compound	symmetry	system	theory	result
vanadium nickel germanide VNi2Ge	-	(010)-oriented slab, ~8 Å thick, indexed on the ordered crystal's axes, outermost Ni replaced by Pt	SOGGA	density of states within about 0.2 eV of the Fermi energy 0.746 states/eV per atom
Hf-Nb-Mn compound HfNbMn2	P4/mmm	(110) slab, 8.7 Å thick film	DFT (PBEsol)	density of states within about 0.2 eV of the Fermi energy 0.940 states/eV per atom; spin polarisation of the electronic states near the Fermi level -43.26 %; max. atomic spin moment ms 1.863 μB
calcium platinum silicide Ca3Pt4Si2	C2/m	-	rMS-RPBEl	density of states within about 0.2 eV of the Fermi energy 0.505 states/eV per atom
Fe-Co compound Fe3Co2	P4/mmm	-	r2SCAN+rVV10	density of states within about 0.2 eV of the Fermi energy 0.337 states/eV per atom; spin polarisation of the electronic states near the Fermi level -21.22 %; max. atomic spin moment ms 3.079 μB